First-principles data

SrCaAg2AsP (space group P-3m1); SevenNet-0 (machine-learned potential); mean atomic volume 23 Å3/atom
In2Si2O7 (space group Fd-3m), at 15 GPa; HSE06; theoretical E_gap 4.2 eV
MoW2Ge (space group Ama2), constrained to the MoCr2Ge lattice; r2SCAN; DOS near EF (about ±0.2 eV) 0.370 states/eV per atom
MgCdS2 (space group Pmc21); PBEsol; modulus of rigidity (Hill average) 17.28 GPa; Young's modulus (Voigt–Reuss–Hill average) 47.28 GPa; νH 0.368; polycrystalline longitudinal elastic wave velocity vl 4.840 km/s; isotropic aggregate VS 2.213 km/s